* Ag1 Cu6 in R-3, (11-20) surface, 6.8 Å film: r2SCAN+SOC work function 4.38 eV
* As1 In3 N1 Sb1 in Cm, (010) surface, 8.2 Å film: r2SCAN+SOC (remark: doubtful: it includes the strain energy of another functional's geometry) surface energy per unit area 0.44 J/m^2
* Fe2 La1 Si1 in R3m, (11-20) surface, 7.8 Å film: DFT (r2SCAN) (remark: doubtful: it includes the strain energy of another functional's geometry) surface energy per unit area 1.50 J/m^2
* RbNaMg2P2 in P4mm: DFT (r2SCAN) unit-cell edge length a 4.375 Å, unit cell dimension c 7.898 Å